Task: estimate the MS0 result for W3Se4STe in Cm (remark: doubtful: it includes the strain energy of another functional's geometry).
Answer: W$_{3}$Se$_{5}$Te–W$_{3}$S$_{5}$Te mixing energy (Cm endmembers as reference) 1.555 meV atom⁻¹

Q: What does HSE06 hybrid DFT give for RbAgInCl$_{6}$ in C2, monoclinic?
A: The DOS near E$_{F}$ (about ±0.2 eV) is 0.584 states/eV per atom.

Q: What does mBEEF give for SrYSe2F in P4/nmm (remark: doubtful)?
A: The direction-averaged hole mass m$_{h}$ (harmonic mean) is 1.258 m₀.

Task: estimate the r2SCAN meta-GGA result for Ga substituting for Al in Zr2ZnAl in I4/mmm (1 in 8).
Answer: lattice parameter a 4.353 Å, unit cell dimension c 7.922 Å, mean dopant-site bond length (CN = 12) 2.989 Å and relative change in volume per atom -0.213 %

Task: estimate the HSE06 hybrid DFT result for S$_\text{Mo}^{0}$ (site 1 of 4) in ordered MoS$_{0.25}$Se$_{1.25}$Te$_{0.5}$ in P1, triclinic (24-atom cell, chemical potentials of the pure elements) (remark: doubtful: it includes the strain energy of another functional's geometry).
Answer: E$_{form}$ 5.50 eV

Task: estimate the PET-OMAD-S+D3(BJ) (machine-learned potential) result for ordered RhAl$_{0.125}$Ga$_{0.875}$ in R3, rhombohedral.
Answer: atomic volume 13.3 Å³/atom

Task: estimate the GGA-PBEsol result for MgTe in Fm-3m.
Answer: longitudinal sound speed in the polycrystalline material 4.381 km/s, transverse acoustic velocity v$_{T}$ in polycrystalline form 2.598 km/s and Debye characteristic temperature from elastic data 290.1 K

Q: What does optB86b-vdW give for Sc$_{5}$Ir$_{4}$Pd in P4/mmm, tetragonal (remark: doubtful)?
A: The DOS near E$_{F}$ (about ±0.2 eV) is 0.289 states/eV per atom.

Q: What does HSE06 hybrid DFT give for In8AlGaP6Sb4 in C2?
A: The In$_{4}$AlP$_{3}$Sb$_{2}$–In$_{4}$GaP$_{3}$Sb$_{2}$ mixing energy (Imm2 endmembers as reference) is 0.241 meV atom⁻¹.

Q: What does HSE06 hybrid DFT give for Au$_\text{Cu}$ (6-fold site) in Ni$_{3}$Cu$_{3}$S$_{8}$ in R$\bar{3}$m, rhombohedral (1 of 6 replaced)?
A: The substitution energy E$_{sub}$ is 0.76 eV.

Q: What does vdW-DF3-opt2 give for a sheet of Sn2PtSe6 in R-3 (1 layer)?
A: The ionization energy is 6.28 eV.

Task: estimate the r2SCAN meta-GGA result for Pd$_\text{Ag}$ (site 1 of 2) in Ba$_{2}$Ag in P31m, trigonal (1 of 9 replaced).
Answer: substitution energy E$_{sub}$ -0.81 eV

Q: What does DFT-LDA give for Pt substituting for Ir (9-fold site) in Ir5Sn7 in I4mm (1 in 15) (remark: doubtful: it includes the strain energy of another functional's geometry)?
A: The substitution energy E$_{sub}$ is -0.36 eV.

Task: estimate the GGA-PBEsol result for Te$_\text{B}$ in In$_{2}$Ga$_{2}$BAs$_{5}$ in I$\bar{4}$m2, tetragonal (1 of 5 replaced).
Answer: calculated maximum gap around the Fermi energy 0.557 eV and calculated E$_{LUMO}$ − E$_{HOMO}$ 0.000 eV

Task: estimate the MS1 result for a two-dimensional structure of ordered GeSb$_{2}$S$_{0.5}$Te$_{3.5}$ in Pm, monoclinic (layer number N = 1) (remark: doubtful).
Answer: ionization energy 5.55 eV

Q: What does GGA-PBEsol give for the (001) face of Ag$_{8}$Cu in P$\bar{1}$, triclinic (thickness t = 18.3 Å)?
A: The DOS near E$_{F}$ (about ±0.2 eV) is 0.275 states/eV per atom.

Q: What does GGA-PBEsol give for the (001) face of VAl$_{12}$ in Im$\bar{3}$, cubic (thickness t = 7.5 Å)?
A: The γ$_{surf}$ is 1.23 J/m2.

Task: estimate the AM05 result for Ca$_\text{Pt}$ in Pt$_{2}$Si in I4/mmm, tetragonal (1 of 16 replaced) (remark: doubtful: it includes the strain energy of another functional's geometry).
Answer: substitution energy E$_{sub}$ 1.82 eV

Task: estimate the revTPSS result for Ta$_{7}$W in P$\bar{4}$m2, tetragonal (remark: doubtful: it includes the strain energy of another functional's geometry).
Answer: ΔH$_{mix}$ from the Pm$\bar{3}$n end members W and Ta 13.01 meV atom⁻¹

Q: What does r2SCAN+D3(BJ)+SOC give for the (101) face of ScZr$_{2}$Zn$_{3}$ in P4/mmm, tetragonal (thickness t = 12.4 Å)?
A: The work function φ is 3.59 eV.

Task: estimate the r2SCAN meta-GGA result for HfRuGa$_{5}$ in P4/mmm, tetragonal.
Answer: lattice parameter a 4.184 Å and unit cell dimension c 6.667 Å

Q: What does GGA-PBEsol give for Ta substituting for Nb (3-fold site) in Ba5Nb4O15 in P-3m1 (1 in 4)?
A: The substitution energy E$_{sub}$ is -0.36 eV.

Q: What does HSE06 hybrid DFT give for a neutral O interstitial in Ni2CuAl3 in P21/m (24-atom cell)?
A: The DOS near E$_{F}$ (about ±0.4 eV) is 0.214 states/eV per atom.

Q: What does GGA-PBEsol give for Se$_\text{As}$ in In$_{2}$AlN$_{2}$As in P3m1, trigonal (1 of 4 replaced)?
A: The DOS near E$_{F}$ (about ±0.4 eV) is 0.074 states/eV per atom.